{"formula": "beryllium telluride", "sg": "F-43m, No. 216", "case": "mode I cleavage on (111), interlayer spacing 2.45 Å at the cut, Be termination on one face and Te on the other", "xc": "HSE06 on r2SCAN geometries", "remark": "not checked against measurements; may depend on the slab's thickness; may be of another magnetic state", "Griffith work of fracture after relaxation in a 1×1 in-plane cell (both fracture surfaces together) [J m⁻²]": 2.50}
{"formula": "zinc-blende indium(III) phosphide", "case": "Be atom occupying an In lattice site adjacent to an O atom occupying a P lattice site, charge +2, Cs symmetry, local vibrational mode: the 8th highest of 8 found about its light atoms, in a phonon gap", "xc": "DFT-r2SCAN", "remark": "its lab check passed, but had no case like this", "ν_harm(¹⁸O) − ν_harm(¹⁶O) for isotopic substitution of the defect O [cm-1]": -2.4}
{"formula": "W at the Σ7 (321) symmetric tilt boundary with a [-111] tilt axis in fcc copper", "case": "substitutional at Cu site, 1.05 solute atoms/nm²", "xc": "PBEsol + Landauer transport", "remark": "the same calculation in r2SCAN missed its lab check on pure metals' clean boundaries; may not be converged", "solute-induced increase in specific grain boundary resistance [fΩ m²]": 0.247, "areal resistance [fΩ m²]": 0.403, "mean probability of electron backscattering at the interface [%]": 31.6, "Landauer conductance per unit cross-sectional area [×10¹⁵ S/m²]": 0.7843}
{"formula": "initially bare In0.5Ga0.5As(110), after adsorbing 8.2 Cl per nm²", "case": "reaction HCl(g) → Cl(surface) + 1/2 H2(g), 1.46 nm² cell", "xc": "r2SCAN+rVV10", "remark": "this method missed its lab check on metals; a rebuilt layer, which a real surface needn't reach; the alloy is an ordered stand-in", "mean energy of reaction for building up this coverage from zero [eV]": -0.87}
{"formula": "amorphous-phase InGaZnO4", "case": "O atom (bonded to 2 Ga and 1 Zn; 3.28 Å from the defect) at interstitial H (charge -1; as H on metal; nearest metals Zn at 1.6 Å, In at 1.9 Å, Zn at 2.5 Å, Ga at 3.5 Å and Ga at 3.5 Å)", "xc": "HSE06 on r2SCAN geometries", "remark": "such values missed their lab check; a learned potential made the glass; usually not the lowest form at this charge", "nuclear quadrupole coupling constant C_Q of ¹⁷O [MHz]": 3.48}
{"formula": "polar orthorhombic (Pca21) HfO2 with Lu on 6.25% of the cation sites and compensating vacancies on 1.56% of the O sites", "case": "(001) film at +2% biaxial strain, one quasi-random Hf30Lu2O63 cell, single domain, axis 1 the long one and 3 along the polarization as counted from fluorite", "xc": "DFT-r2SCAN", "remark": "not checked against measurements", "elastic tensor component C11 [GPa]": 218, "elastic tensor component C22 [GPa]": 365, "elastic tensor component C33 [GPa]": 359, "elastic tensor component C23 [GPa]": 107, "elastic tensor component C13 [GPa]": 59, "elastic tensor component C12 [GPa]": 65}
{"formula": "zinc-blende gallium(III) phosphide", "sg": "F-43m, No. 216", "case": "Si atom occupying a P lattice site, charge -1, atom: Si with 4 Ga at 2.35 Å, part of the defect", "xc": "PBEsol ΔSCF on r2SCAN geometries", "remark": "such values missed their lab check; one k-point can split like atoms by about 0.3 eV; the frozen core may make Si's shifts 10 to 20% too large", "Si 2p core-level binding energy shift relative to substitutional Si on the Ga site in charge state +1 [eV]": -3.21}
{"formula": "gas-phase ion-pair formation e⁻ + Te(NMe2)(OH) → Te(OH)⁻ + NMe2⁺ (rearranged) + e⁻", "xc": "PBE0-D3(BJ)//ωB97X-D3(BJ)", "remark": "not checked against measurements", "thermodynamic threshold (T = 0 K) [eV]": 6.04}
{"formula": "cubic Y2O3", "sg": "Ia-3", "case": "interstitial H next to interstitial H, charge +1, spin 1/2, about C1 symmetry", "xc": "r2SCAN on HSE06 geometries", "remark": "this charge is never the stable one", "total net spin on hydrogen atoms [electrons]": 0.56, "total net spin on oxygen atoms [electrons]": 0.44, "total net spin on yttrium atoms [electrons]": 0.00}
{"formula": "thermal-mode ALD Pt on Pt(111) (precursor: PtF6, co-reactant: SiH4)", "case": "doses: 10 Pa for 2 s then 100 Pa for 10 s, with 5 s purges", "xc": "a mean-field microkinetic model on r2SCAN+rVV10//rev-vdW-DF2 (worse than guessing on published processes)", "remark": "this model missed its lab check; some by-products' volatility is assumed; saturation is unsure, as dense layers rebuild the surface", "highest temperature of the ALD window, scanned from 50 to 400 °C [°C]": 400}
{"formula": "*CH2NH → *CH2N + *H on the Al/Ru-terminated RuAl(110) facet", "xc": "RPBE//rev-vdW-DF2", "Ea from the adsorbed reactant [eV]": 0.68, "transition-state energy relative to the gas-phase reactant [eV]": -0.36}
{"formula": "iridium", "sg": "Fm-3m, No. 225", "case": "vacancy-mediated migration of Sb, substituting for Ir, as a complex with a vacant Ir site", "xc": "optB86b-vdW on r2SCAN geometries", "remark": "the same calculation in r2SCAN missed its lab check on differences between solutes", "Q with thermal equilibrium vacancies [eV]": 3.77, "activation energy of diffusion at a fixed vacancy concentration [eV]": 2.01}
{"formula": "antiferrodistortive STO", "case": "Ag atom occupying a Ti lattice site, charge -2, spin 1/2, about Ci symmetry, nucleus: Ag with 6 O at 2.07 to 2.24 Å, part of the defect and with the most spin", "xc": "DD-PBE0 on HSE06 geometries", "remark": "transition-metal guests' couplings missed their lab check; some of the distortion may be the host's own; the orbital term is left out, and may be large", "isotropic ¹⁰⁷Ag hf constant [MHz]": 79.2, "silver-107 anisotropic hyperfine interaction parameter b (with A∥ = a + 2b) [MHz]": -32.8}
{"formula": "gas-phase abstraction from WF6 by GeH3 to form WF5 and GeH3F", "xc": "ωB97X-D3(BJ)", "entropy of reaction at 298 K and 1 bar [J/(mol K)]": 44.4, "change in zero-point energy on reaction [kJ/mol]": 3.5}
{"formula": "interstitial H near the interface of SiO2 on Si0.75Ge0.25(110) strained to Si", "case": "0.4 Å from interface 1 in a-SiO2, bonded to 1 Si for q = +1 and to 1 Si for q = -1", "xc": "DFT-HSE06", "remark": "one site in one model; this method missed its lab check", "Fermi contact coupling of 29Si at the atom carrying the most spin, charge state 0 [MHz]": -241.3}
{"formula": "GaN(10-10), with one NH2 on each top Ga and one H on each top N, after adsorbing 2.0 HF per nm²", "case": "0.99 nm² cell", "xc": "r2SCAN+rVV10", "mean Bader charge of added H bonded to 1 N [e]": 0.34, "mean H-N bond length for added H bonded to 1 N [Å]": 1.015}
{"formula": "GaP (F-43m) with Ge on 6.25% of the Ga sites (1.5×10²¹ cm⁻³)", "case": "periodic array of neutral dopants, at the undoped r2SCAN lattice, no spin-orbit coupling", "xc": "TASK on r2SCAN geometries", "remark": "not checked against measurements; its carriers are neither clearly free nor bound", "Ec(L) − E_CBM in the undoped host [eV]": 0.239, "conduction band energy at the Γ point with respect to the CBM in the pristine host [eV]": 0.808}
{"formula": "hexagonal ZnO (P63mc) in which S substitutes for 1.39% of the O (dopant concentration 5.9×10²⁰ cm⁻³)", "case": "neutral dopants in a periodic supercell, undoped r2SCAN lattice parameters, without SOC", "xc": "TASK on r2SCAN geometries", "remark": "the same calculation in HSE06 missed its lab check", "calculated shift in bandgap energy from the undoped to the doped crystal (host-like band edges) [eV]": 0.022}
{"formula": "gas-phase ligand-exchange reaction WBr5 + TiCl4 → WBr4Cl + TiBrCl3", "xc": "ωB97M-V//ωB97X-D3(BJ)", "remark": "not checked against measurements; strong spin-orbit coupling is left out", "ΔH≠ at T = 298 K, doublet spin surface, step 2 of 2, relative to separated reactants [kJ/mol]": -15.8}
{"formula": "freestanding rutile-type TiO2 (P42/mnm) nanosheet with (110) faces and a thickness of 4 cation layers", "case": "2×1 periodicity, each surface with 1 × (3 O swapped for 2 N) per 38 Å² cell", "xc": "r2SCAN+rVV10", "remark": "not checked against measurements", "effective coordination number in cation layer 1 from the surface, averaged over both faces": 4.5, "effective coordination number in cation layer 2 from the surface, averaged over both faces": 5.8}
{"formula": "(OH + H)/Ge(100)-(2×1) (one pair per dimer, all OH on one side of the row)", "case": "Zn atom (in C2H5Zn; bonded to C, and to 2 O of the surface) of reacted ZnEt2 (split into C2H6OZn (with OH from the slab, on O) and C2H5 (on Ge)), at a coverage of 0.78/nm²", "xc": "PBEsol ΔSCF on r2SCAN+rVV10 geometries", "remark": "not checked against measurements; other products may be lower", "ΔEB(Zn 2p3/2) relative to Zn bonded to 2 C in gas-phase DEZ [eV]": -1.98}
{"formula": "amorphous SiOCN with 11 at.% H (Si40O40N18C10H14 model)", "case": "reaction Si-N + H2S → Si-SH + H-N of one molecule with one Si-N bond, at one 1.74 Å bond picked as typical, with the attacked Si bonded to 3 O and 1 N, and the leaving N to 1 H and 2 Si at angles of 107° and 139° to the bond, with the molecule beside it, before it reacts", "xc": "r2SCAN+rVV10", "remark": "the glass is a bond-switching model", "net Bader charge of the silicon atom under attack [e]": 3.22, "leaving N Bader charge [e]": -1.96, "Bader effective charge of the S atom originating from the molecule [e]": 0.04, "net atomic charge of the transferred H from Bader analysis [e]": 0.00}
{"formula": "tungsten carbide", "sg": "P-6m2, No. 187", "case": "Os atom occupying a W lattice site", "xc": "DFT-r2SCAN", "Bader charge on Os [e]": 0.61, "Os site moment, m(Os) [μB]": 0, "relaxation volume ΔV_rel [Å^3]": -1.4, "closest Os-C contact [Å]": 2.19, "closest Os-W contact [Å]": 2.84}
{"formula": "clean Ta-terminated θ-TaN(0001)", "case": "ordered monolayer of the phosphonic acid C10H6F17O3P (R-PO(OH)2 → RPO3H* + ½ H2, R = 1H,1H,2H,2H-perfluorodecyl)", "xc": "rev-vdW-DF2", "remark": "not checked against measurements; the uncoated surface has a lower, rebuilt form; a small difference, which magnifies errors; at one density or more, a head's P has sunk onto the metal, so it's no plain phosphonate; at one density or more, a packing that reacted further is lower, so the layer may not last; at one density or more, a proton has passed between the heads, so the equation gives their average form", "differential reaction energy per molecule from 3.36 to 3.84 molecules/nm² (negative = favorable) [eV]": -7.7}